Formula  Space group  System  Functional  Work function φ [eV]
GaPd$_{2}$Ba (11-20) surface  R-3m  t$_{film}$ = 8.8 Å  r2SCAN+SOC  3.10
CuFrAs (010) surface  C2/m  t$_{film}$ = 8.3 Å  r2SCAN+SOC  3.81
GaCuNiLa (11-20) surface  R3m  t$_{film}$ = 6.3 Å  DFT (PBEsol)  3.62
NbHf$_{2}$Te$_{2}$  I4/mmm  two-dimensional structure, 2 ML  r2SCAN+D3(BJ)  3.94
AgCu9  P4/mmm  (101) surface, 7.7 Å film  hybrid DFT (HSE06)  4.27
Nb$_{2}$TaSi$_{2}$ (101) surface  P4/mbm  t$_{film}$ = 12.3 Å  DFT (r2SCAN)  3.87
GaRhRuTa (100) surface  I-4m2  t$_{film}$ = 10.3 Å  HISS  4.73
Zr2ZnC  -  (001) film, about 9 Å thick (on the ordered crystal's own axes), with Li for the outermost Zn  SG4  3.42